Computed values

compound	case	functional	remark	result
hydroxylated α-Al2O3(0001), with 15.3 bridging OH per nm²	reaction O-AlMe2* → O-Al(CH2)* + CH4 (hydrogen transfer between ligands; following O-H* + AlMe3 → O-AlMe2* + CH4; the grafted Al is bonded to one O and one OH of the surface), 1.37 nm² cell	r²SCAN+rVV10	-	H-C distance at the transition state (a bond that the reaction forms) 1.37 Å; C-H distance at the transition state (a bond that the reaction breaks) 1.55 Å; Al-C distance at the transition state (a bond that the reaction breaks) 2.42 Å; lower bound on the transition state's imaginary frequency 1332 cm-1
hydroxylated monoclinic ZrO2(-111), with 4.5 bridging OH per nm², carrying the product of O-H* + RuCp2 → O-Ru(C5H5)* + CpH	reaction Ru(C5H5)* + H2 → RuH* + CpH, 1.33 nm² cell	r²SCAN+rVV10	the precursor's own reaction is doubtful	H-C distance at the transition state (a bond that the reaction forms) 1.13 Å; Ru-H distance at the transition state (a bond that the reaction forms) 2.74 Å; H-H distance at the transition state (a bond that the reaction breaks) 1.98 Å; lower bound on the transition state's imaginary frequency 317 cm-1
SiO2(101) surface (α-cristobalite) bearing 4.9 OH/nm² as single silanols	reaction O-GaMe2* → O-Ga(CH2)* + CH4 (hydrogen transfer between ligands; following O-H* + GaMe3 → O-GaMe2* + CH4; the grafted Ga is bonded to one O and one OH of the surface), 1.63 nm² simulation cell	r²SCAN+rVV10	-	H-C distance at the transition state (a bond that the reaction forms) 1.37 Å; C-H distance at the transition state (a bond that the reaction breaks) 1.63 Å; Ga-C distance at the transition state (a bond that the reaction breaks) 2.26 Å; lower bound on the transition state's imaginary frequency 1461 cm-1
a-InGaZnO4 (6.9 OH/nm²)	reaction O-H* + Ru(EtCp)2 → O-Ru(EtCp)* + EtCpH (Ru(EtCp)2 = bis(ethylcyclopentadienyl)ruthenium), 1.16 nm² periodic slab model	r²SCAN+rVV10	one patch of a glass that a learned potential made; the slab has a lower form	H-C distance at the transition state (a bond that the reaction forms) 1.14 Å; Ru-O distance at the transition state (a bond that the reaction forms) 2.88 Å; O-H distance at the transition state (a bond that the reaction breaks) 1.78 Å; Ru-C distance at the transition state (a bond that the reaction breaks, shortest of 5) 2.18 Å; Ru-C distance at the transition state (a bond that the reaction breaks, longest of 5) 2.38 Å; lower bound on the transition state's imaginary frequency 240 cm-1
a-HfO2 (6.7 OH/nm²)	reaction C5H13O2Si* + H* → C3H8 + C2H6O2Si* at a full inhibitor layer of trimethoxy(propyl)silane (bound by Si(nPr)(OMe)3 + H* → SiC5H13O2* + CH4O; 2.5 per nm²), 1.19 nm² periodic slab model	r²SCAN+rVV10	one patch of a glass that a learned potential made	H-C distance at the transition state (a bond that the reaction forms) 1.14 Å; Si-C distance at the transition state (a bond that the reaction breaks) 2.34 Å; O-H distance at the transition state (a bond that the reaction breaks) 1.85 Å; lower bound on the transition state's imaginary frequency 63 cm-1
H-saturated Si(100)-(2×1) dimer surface, one H per dimer atom	reaction Si-H* + MgCp2 → Si-Mg(C5H5)* + CpH (ligand exchange on a hydrogen-ended surface), 1.18 nm² simulation cell	r²SCAN+rVV10	-	H-C distance at the transition state (a bond that the reaction forms) 1.43 Å; Mg-Si distance at the transition state (a bond that the reaction forms) 2.91 Å; Si-H distance at the transition state (a bond that the reaction breaks) 1.81 Å; Mg-C distance at the transition state (a bond that the reaction breaks, shortest of 5) 2.38 Å; Mg-C distance at the transition state (a bond that the reaction breaks, longest of 5) 3.05 Å; lower bound on the transition state's imaginary frequency 816 cm-1
β-Si3N4(0001) with 6.0 NH2 and 6.0 NH per nm²	reaction N-H* + SiMe3(NHSiMe3) → N-SiMe2(NHSiMe3)* + CH4 (first ligand exchange), 1.50 nm² cell	r²SCAN+rVV10	-	H-C distance at the transition state (a bond that the reaction forms) 1.74 Å; Si-N distance at the transition state (a bond that the reaction forms) 1.87 Å; N-H distance at the transition state (a bond that the reaction breaks) 1.11 Å; Si-C distance at the transition state (a bond that the reaction breaks) 2.48 Å; lower bound on the transition state's imaginary frequency 482 cm-1
bilayer-stepped 4H-SiC(0001), otherwise H-saturated	reaction BH2* → BH* + H* (decomposition of an adsorbed fragment; the group's H moves to a surface C atom that is two bonds from its site) at two neighbouring atoms of a step's edge (C-BH2 and bare C), 2.62 nm² simulation cell	r²SCAN+rVV10	-	H-C distance at the transition state (a bond that the reaction forms) 1.48 Å; B-H distance at the transition state (a bond that the reaction breaks) 1.51 Å; lower bound on the transition state's imaginary frequency 1453 cm-1
Ru(0001), with a quarter layer of O in hcp hollows (2×2)	reaction RuCp2 → C10H9Ru* + H* (dissociative adsorption), 1.01 nm² cell	r²SCAN+rVV10	-	H-C distance at the transition state (a bond that the reaction breaks) 1.65 Å; lower bound on the transition state's imaginary frequency 788 cm-1
hydroxyl-terminated β-Ga2O3(010), 5.8 terminal OH and 5.8 bridging OH per nm²	reaction O-H* + InEt3 → O-InEt2* + C2H6 (first ligand exchange), 1.37 nm² simulation cell	r²SCAN+rVV10	-	H-C distance at the transition state (a bond that the reaction forms) 1.48 Å; In-O distance at the transition state (a bond that the reaction forms) 3.12 Å; O-H distance at the transition state (a bond that the reaction breaks) 1.21 Å; In-C distance at the transition state (a bond that the reaction breaks) 2.40 Å; lower bound on the transition state's imaginary frequency 1078 cm-1
otherwise H-covered diamond(001)-2×1	reaction CH3* → CH2* + H* (decomposition of an adsorbed fragment; the group's H moves to a surface C atom that is bonded to its site) at the two atoms of one dimer (C-CH3 and bare C), 1.01 nm² cell	r²SCAN+rVV10	-	H-C distance at the transition state (a bond that the reaction forms) 1.44 Å; C-H distance at the transition state (a bond that the reaction breaks) 1.41 Å; lower bound on the transition state's imaginary frequency 2089 cm-1
native copper oxide modeled as Cu2O(100) with 5.6 bridging OH nm⁻²	reaction O-H* + HfCpCl3 → O-HfCl3* + CpH (HfCpCl3 = trichloro(cyclopentadienyl)hafnium), 1.43 nm² periodic slab model	r²SCAN+rVV10	-	H-C distance at the transition state (a bond that the reaction forms) 1.35 Å; Hf-O distance at the transition state (a bond that the reaction forms) 2.07 Å; O-H distance at the transition state (a bond that the reaction breaks) 1.31 Å; lower bound on the transition state's imaginary frequency 1088 cm-1
AlN(10-10), outermost Al atoms each bonded to one NH2, outermost N atoms each bonded to one H	reaction N-H* + AlMe2(OiPr) → N-AlMe(OiPr)* + CH4 (first ligand exchange), 0.93 nm² simulation cell	r²SCAN+rVV10	other bonds change too	H-C distance at the transition state (a bond that the reaction forms) 1.39 Å; Al-N distance at the transition state (a bond that the reaction forms) 1.82 Å; N-H distance at the transition state (a bond that the reaction breaks) 1.36 Å; Al-C distance at the transition state (a bond that the reaction breaks) 2.17 Å; lower bound on the transition state's imaginary frequency 1120 cm-1
clean molybdenum (110) surface	reaction C4H7O* + H2O → butanal + OH* at a full inhibitor layer of butanal (bound by butanal → C4H7O* + ½ H2; 5.9 per nm²), 1.54 nm² periodic slab model	r²SCAN+rVV10	the reference surface relaxed to a lower form	H-C distance at the transition state (a bond that the reaction forms) 1.46 Å; O-H distance at the transition state (a bond that the reaction breaks) 1.18 Å; O-Mo distance at the transition state (a bond that the reaction breaks, shortest of 3) 2.16 Å; O-Mo distance at the transition state (a bond that the reaction breaks, longest of 3) 2.95 Å; lower bound on the transition state's imaginary frequency 1176 cm-1; zero-point correction to the transition-state energy (relative to the separated reactants) -0.04 eV
bare Ir(111)	reaction Me* + H* → CH4 (ligand's removal by adsorbed hydrogen; following CH4 → Me* + H*), 1.02 nm² cell	r²SCAN+rVV10	-	H-C distance at the transition state (a bond that the reaction forms) 1.51 Å; H-Ir distance at the transition state (a bond that the reaction breaks) 2.94 Å; C-Ir distance at the transition state (a bond that the reaction breaks) 2.24 Å; lower bound on the transition state's imaginary frequency 896 cm-1
bare TiN(100)	reaction C5H4N* + H2 → pyridine + H* at a full inhibitor layer of pyridine (bound by pyridine → C5H4N* + ½ H2; 4.5 per nm²), 1.78 nm² cell	r²SCAN+rVV10	-	H-C distance at the transition state (a bond that the reaction forms) 1.44 Å; H-H distance at the transition state (a bond that the reaction breaks) 0.99 Å; C-Ti distance at the transition state (a bond that the reaction breaks) 2.55 Å; N-Ti distance at the transition state (a bond that the reaction breaks) 2.21 Å; lower bound on the transition state's imaginary frequency 1031 cm-1; zero-point correction to the transition-state energy (relative to the separated reactants) 0.07 eV
GaN(10-10), outermost Ga atoms each bonded to one NH2, outermost N atoms each bonded to one H	reaction N-H* + N-GaMe2* → (N)2GaMe* + CH4 (later ligand exchange; following N-H* + GaMe3 → N-GaMe2* + CH4; the grafted Ga is bonded to one N and one NH2 of the surface), 0.99 nm² simulation cell	r²SCAN+rVV10	-	H-C distance at the transition state (a bond that the reaction forms) 1.41 Å; N-H distance at the transition state (a bond that the reaction breaks) 1.35 Å; Ga-C distance at the transition state (a bond that the reaction breaks) 2.35 Å; lower bound on the transition state's imaginary frequency 1291 cm-1
Ge(100)-(2×1), with one H on each dimer atom	reaction Ge-H* + AlMe2(OiPr) → Ge-AlMe(OiPr)* + CH4 (ligand exchange on a hydrogen-ended surface), 1.28 nm² cell	r²SCAN+rVV10	-	H-C distance at the transition state (a bond that the reaction forms) 1.56 Å; Al-Ge distance at the transition state (a bond that the reaction forms) 2.73 Å; Ge-H distance at the transition state (a bond that the reaction breaks) 1.87 Å; Al-C distance at the transition state (a bond that the reaction breaks) 2.08 Å; lower bound on the transition state's imaginary frequency 1051 cm-1
H/GaN(0001) (adsorbed H outside the reacting site, 1 Al atom in the nearest like top-layer site not bonded to it)	reaction NH3(g) + CH3* → NH2* + CH4(g) (exchange with a surface group; the molecule's H atom bonds to the surface group's C atom, and the rest of the molecule stays on the surface) at a surface Ga atom, 3/4 ML H, with an H-terminated Ga neighbour, 1.05 nm² supercell	r²SCAN+rVV10	-	H-C distance at the transition state (a bond that the reaction forms) 1.26 Å; N-H distance at the transition state (a bond that the reaction breaks) 1.56 Å; Ga-C distance at the transition state (a bond that the reaction breaks) 2.24 Å; lower bound on the transition state's imaginary frequency 793 cm-1